Simulation summary

Q: What does r2SCAN give for Ba3Ag2In3 [C2/m]?
A: The interband ε2 (0.5 eV) is 71, the interband ε2 (0.75 eV) is 47, the interband ε2 (1 eV) is 31, the interband ε2 (1.25 eV) is 25, the interband ε2 (1.5 eV) is 17 and the interband ε2 (2 eV) is 11.

Q: What does r2SCAN give for LaMg2PtGa [I4mm]?
A: The interband ε2 (0.5 eV) is 73, the interband ε2 (0.75 eV) is 38, the interband ε2 (1 eV) is 24, the interband ε2 (1.25 eV) is 27, the interband ε2 (1.5 eV) is 22 and the interband ε2 (2 eV) is 13.

Q: What does r2SCAN give for orthorhombic Y₅ScAl₆ [Immm]?
A: The interband ε2 (0.5 eV) is 6.7, the interband ε2 (0.75 eV) is 13, the interband ε2 (1 eV) is 18, the interband ε2 (1.25 eV) is 31, the interband ε2 (1.5 eV) is 37 and the interband ε2 (2 eV) is 29.

Q: What does r2SCAN give for Ag2In4Ga [C2/m]?
A: The interband ε2 (3 eV) is 7.5 and the interband ε2 (5 eV) is 2.4.

Task: estimate the r2SCAN result for cubic Rh₂Cm₂O₇ [Fd-3m].
Answer: interband ε2 (3 eV) 7.7 and interband ε2 (5 eV) 5.3

Q: What does r2SCAN give for La4Pt [I4/m]?
A: The interband ε2 (0.5 eV) is 75, the interband ε2 (0.75 eV) is 57, the interband ε2 (1 eV) is 42, the interband ε2 (1.25 eV) is 38, the interband ε2 (1.5 eV) is 33 and the interband ε2 (2 eV) is 22.

Q: What does r2SCAN give for Ni4Au2Ge7 [C2/m]?
A: The interband ε2 (0.5 eV) is 71, the interband ε2 (0.75 eV) is 55, the interband ε2 (1 eV) is 44, the interband ε2 (1.25 eV) is 36, the interband ε2 (1.5 eV) is 33 and the interband ε2 (2 eV) is 27.

Task: estimate the r2SCAN result for hexagonal diplatinum silicide.
Answer: interband ε2 (3 eV) 14 and interband ε2 (5 eV) 9.0

Q: What does r2SCAN give for hexagonal ScZnAl [P6₃/mmc]?
A: The interband ε2 (0.5 eV) is 21, the interband ε2 (0.75 eV) is 20, the interband ε2 (1 eV) is 20, the interband ε2 (1.25 eV) is 22, the interband ε2 (1.5 eV) is 22 and the interband ε2 (2 eV) is 13.

Q: What does r2SCAN give for CaRhPdAs2 [I-4m2]?
A: The interband ε2 (0.5 eV) is 57, the interband ε2 (0.75 eV) is 33, the interband ε2 (1 eV) is 19, the interband ε2 (1.25 eV) is 14, the interband ε2 (1.5 eV) is 13 and the interband ε2 (2 eV) is 9.6.

Q: What does r2SCAN give for tetragonal Sr₂Au₃Zn₄Sn [P-4m2]?
A: The interband ε2 (3 eV) is 5.4 and the interband ε2 (5 eV) is 5.5.

Task: estimate the r2SCAN result for tetragonal ScHfP₂ [I4₁/amd].
Answer: interband ε2 (3 eV) 11 and interband ε2 (5 eV) 9.9

Q: What does r2SCAN give for Hf6In2N [Fm-3m]?
A: The interband ε2 (0.5 eV) is 52, the interband ε2 (0.75 eV) is 61, the interband ε2 (1 eV) is 36, the interband ε2 (1.25 eV) is 27, the interband ε2 (1.5 eV) is 31 and the interband ε2 (2 eV) is 17.

Q: What does r2SCAN give for C14 HfFe₂?
A: The interband ε2 (0.5 eV) is 30, the interband ε2 (0.75 eV) is 47, the interband ε2 (1 eV) is 37, the interband ε2 (1.25 eV) is 33, the interband ε2 (1.5 eV) is 34 and the interband ε2 (2 eV) is 30.

Task: estimate the r2SCAN result for tetragonal ScNiIr₂ [P4/mmm].
Answer: interband ε2 (3 eV) 17 and interband ε2 (5 eV) 10

Task: estimate the r2SCAN result for hexagonal YCuSn [P6₃mc].
Answer: interband ε2 (0.5 eV) 1.3, interband ε2 (0.75 eV) 3.4, interband ε2 (1 eV) 19, interband ε2 (1.25 eV) 15, interband ε2 (1.5 eV) 16 and interband ε2 (2 eV) 37

Q: What does r2SCAN give for hexagonal CaCuGe [P6₃/mmc]?
A: The interband ε2 (0.5 eV) is 14, the interband ε2 (0.75 eV) is 8.9, the interband ε2 (1 eV) is 18, the interband ε2 (1.25 eV) is 14, the interband ε2 (1.5 eV) is 14 and the interband ε2 (2 eV) is 16.

Task: estimate the r2SCAN result for Y2Cu2Ga3 [Cmcm].
Answer: interband ε2 (3 eV) 10 and interband ε2 (5 eV) 9.5

Q: What does r2SCAN give for hexagonal Zr₃IrCu₂Al₃ [P-62m]?
A: The interband ε2 (3 eV) is 12 and the interband ε2 (5 eV) is 10.

Task: estimate the r2SCAN result for tetragonal Ni₂InAl [P4/mmm].
Answer: interband ε2 (0.5 eV) 7.4, interband ε2 (0.75 eV) 3.6, interband ε2 (1 eV) 4.2, interband ε2 (1.25 eV) 5.5, interband ε2 (1.5 eV) 6.9 and interband ε2 (2 eV) 12

Q: What does r2SCAN give for orthorhombic ScZr₅Rh₆ [Cmmm]?
A: The interband ε2 (0.5 eV) is 41, the interband ε2 (0.75 eV) is 26, the interband ε2 (1 eV) is 19, the interband ε2 (1.25 eV) is 18, the interband ε2 (1.5 eV) is 13 and the interband ε2 (2 eV) is 10.

Q: What does r2SCAN give for tetragonal Zr₂SiSb₃ [P-4m2]?
A: The interband ε2 (3 eV) is 20 and the interband ε2 (5 eV) is 13.

Task: estimate the r2SCAN+rVV10 result for orthorhombic Y₄SbSe₃ [Cmmm].
Answer: interband ε2 (3 eV) 5.5 and interband ε2 (5 eV) 7.3

Q: What does r2SCAN give for tetragonal Cu₈SnS₈ [P-4m2]?
A: The interband ε2 (3 eV) is 1.9 and the interband ε2 (5 eV) is 6.4.

Q: What does r2SCAN give for hexagonal Hf₄AuZnN₂ [P-6m2]?
A: The interband ε2 (0.5 eV) is 40, the interband ε2 (0.75 eV) is 29, the interband ε2 (1 eV) is 32, the interband ε2 (1.25 eV) is 32, the interband ε2 (1.5 eV) is 23 and the interband ε2 (2 eV) is 17.

Task: estimate the r2SCAN result for Ba3Pd2Au3 [Cmcm].
Answer: interband ε2 (0.5 eV) 46, interband ε2 (0.75 eV) 29, interband ε2 (1 eV) 18, interband ε2 (1.25 eV) 14, interband ε2 (1.5 eV) 13 and interband ε2 (2 eV) 9.7

Task: estimate the r2SCAN result for monoclinic CuAuZn₄ [C2/m].
Answer: interband ε2 (0.5 eV) 55, interband ε2 (0.75 eV) 35, interband ε2 (1 eV) 29, interband ε2 (1.25 eV) 26, interband ε2 (1.5 eV) 25 and interband ε2 (2 eV) 18

Q: What does r2SCAN give for orthorhombic Sc₅RuAl₂ [Pbam]?
A: The interband ε2 (0.5 eV) is 62, the interband ε2 (0.75 eV) is 44, the interband ε2 (1 eV) is 33, the interband ε2 (1.25 eV) is 29, the interband ε2 (1.5 eV) is 26 and the interband ε2 (2 eV) is 19.

Q: What does r2SCAN give for tetragonal La₂Cu₄Ge₃Si [P-4m2]?
A: The interband ε2 (0.5 eV) is 62, the interband ε2 (0.75 eV) is 42, the interband ε2 (1 eV) is 23, the interband ε2 (1.25 eV) is 18, the interband ε2 (1.5 eV) is 14 and the interband ε2 (2 eV) is 18.

Task: estimate the r2SCAN result for HoCoIn5 [P4/mmm].
Answer: interband ε2 (0.5 eV) 38, interband ε2 (0.75 eV) 35, interband ε2 (1 eV) 29, interband ε2 (1.25 eV) 26, interband ε2 (1.5 eV) 26 and interband ε2 (2 eV) 37

Task: estimate the r2SCAN result for hexagonal LaCo₆Si₆ [P6/mmm].
Answer: interband ε2 (3 eV) 14 and interband ε2 (5 eV) 16

Q: What does r2SCAN give for trigonal Zr₂CoCuGe₂ [P3m1]?
A: The interband ε2 (0.5 eV) is 0.87, the interband ε2 (0.75 eV) is 9.6, the interband ε2 (1 eV) is 31, the interband ε2 (1.25 eV) is 23, the interband ε2 (1.5 eV) is 24 and the interband ε2 (2 eV) is 26.